Computed values

[r2SCANh] TlCuZn12S14 (P1, No. 1): formation energy = -0.9 eV/atom
[r2SCAN+U+rVV10] Cu2AuO4 (C2/c, No. 15): formation energy = -0.5 eV/atom
[r2SCAN] Sc5Hf4N6 (R-3m, No. 166): shear elastic modulus = 126 GPa, Young modulus = 307 GPa
[r2SCAN] Bi3Ta4SbO16 (P2/c, No. 13): magnetic moment per atom = 0.0 μB/atom